Computed values

At the DD-RSH-CAM level, LaLuO3 (space group Pnma) shows a calculated band gap of 7.70 eV. Measurements on it find an optical gap of 5.6 eV (perovskite).
At the HSE06 hybrid DFT level, SrGaP (space group P4/nmm, tetragonal) (lattice fixed to that of SrSnP) shows a minimum optical phonon frequency ω_min at the Γ point (imaginary modes negative) of -55.63 cm^-1.
At the r2SCAN meta-GGA level, LaPtGe3 (space group I4mm, tetragonal) (uniaxially strained by -1.5% along [001]) (remark: without LO-TO splitting) shows a highest Γ-point phonon frequency of 238 cm^-1.
At the r2SCAN meta-GGA level, Mo2Ru4AgAl (space group R-3m, rhombohedral) (uniaxially strained by -1.2% along [0001]) shows a minimum optical phonon frequency ω_min at the Γ point (imaginary modes negative) of 121.8 cm^-1.
According to AM05, MnIn (space group P6/mmm, hexagonal) has a volume per atom of 18.9 A^3/atom.
At the r²SCAN+rVV10 level, Nb3Se2Te4 (space group P3m1) shows an electronic DOS in a window of about ±0.2 eV centered on the Fermi energy of 0.996 states/eV per atom.
According to BEEF-vdW, YIn2Ga2N5 (space group Imm2) has a volume per atom of 14.8 A^3/atom.
At the r2SCAN meta-GGA level, Sr2ScTaO6 (space group P4/mmm, tetragonal) (lattice fixed to that of Ba2ScTaO6) (remark: without LO-TO splitting) shows a highest Γ-point phonon frequency of 794 cm^-1.
According to vdW-DF3-opt1, HfTaAg (space group P4/nmm, tetragonal) has an electronic DOS in a window of about ±0.2 eV centered on the Fermi energy of 0.851 states/eV per atom.
According to r²SCAN+D3(BJ), VF5 (space group P4/n) (at 6 GPa) (remark: without LO-TO splitting) has a highest Γ-point phonon frequency of 792 cm^-1.
According to PET-OMat-S (machine-learned potential), GeMo2SiSb2 (space group P-4m2, tetragonal) has a volume per atom of 18.0 A^3/atom.
At the r2SCAN meta-GGA level, ZnAlGaSe3Te (space group P1, triclinic) shows a hole effective mass (harmonic mean over directions) of 0.370 m0, a maximum zone-centre vibrational frequency of the computational cell of 355.5 cm^-1 and a ΔE_mix vs. P1 ZnAl2Se3Te and P1 ZnGa2Se3Te of 1.153 meV/atom.
According to SevenNet-0 (machine-learned potential), Pt2CuB (space group P-3m1, trigonal) (remark: doubtful: it relaxed to a cell whose proportions differ from the given one's by over 8%) has a minimum optical phonon frequency ω_min at the Γ point (imaginary modes negative) of 110.6 cm^-1.
According to HSE06 hybrid DFT, CsCl-type InLa (space group Pm-3m) has an electronic DOS in a window of about ±0.2 eV centered on the Fermi energy of 0.292 states/eV per atom and an average vF of 5.708 10⁵ m/s.
At the r2SCAN meta-GGA level, CuHg2AlSe4 (space group I-42m, tetragonal) shows a minimum optical phonon frequency ω_min at the Γ point (imaginary modes negative) of 33.30 cm^-1, an orientation-averaged phonon thermal conductivity at 300 K of 1.056 W/m·K, a lattice thermal conductivity perpendicular to the c axis at 300 K of 1.222 W/m·K, a c-axis lattice thermal conductivity at 300 K of 0.723 W/m·K and an average lattice thermal conductivity of the isotopically pure crystal at 300 K of 1.059 W/m·K.
At the r2SCAN meta-GGA level, LiMn3S4F2 (space group P-3m1, trigonal) (uniaxially strained by +2% along [11-20]) shows an electronic DOS in a window of about ±0.2 eV centered on the Fermi energy of 0.255 states/eV per atom, a spin polarization around the Fermi energy of 96.37 % and a largest on-site spin moment of 4.146 μ_B.